Within r²SCAN+rVV10, Ge2InTe3 (011) [Immm, orthorhombic] is found to have an electron work function of 4.23 eV.